Computed values

Formula, Space group, Case, Functional, Ionization potential [eV]
Mg5TeSe4, I-4m2, "(0 0 1) slab, half a plane of Mg termination above Te, from the bulk band edges", r2SCAN+rVV10, 5.2
Sr3MnSn2O9, P-3m1, "(10-10) slab, half a plane of O termination above SrMnO, from the bulk band edges", r2SCAN+U, 6.2